With PBEsol ΔSCF on r2SCAN+rVV10 geometries, we obtain for hydroxyl-terminated alpha-Al$_2$O$_3$(1-102) with 4.1 terminal and 4.1 bridging OH groups per square nanometer (remark: its calibration, in a metal, may not carry over) a core-level Al 2p3/2 binding energy (interior line, about 6 Å deep, from the vacuum level, calibrated to one measured line) of 78.68 eV.